Computed values

Formula  Space group  Functional  Formation energy per atom [eV/atom]
KMn4O8  Cm  DFT (r2SCAN)  -2.09